Simulation summary

Within r²SCAN+rVV10, antipolar orthorhombic (Pbca) Hf0.5Zr0.5O2 with Sc on 6.25% of the cation sites and compensating vacancies on 1.56% of the O sites (clamped to the polar phase's (001) plane at -1% biaxial strain, in its own lowest orientation, one quasi-random Hf15Zr15Sc2O63 cell) is found to have an effective coordination number of Sc of 6.3, a mean bond length of Sc of 2.134 Å, an effective coordination number of Hf of 6.8, a mean bond length of Hf of 2.126 Å, an effective coordination number of Zr of 6.7 and a mean bond length of Zr of 2.138 Å.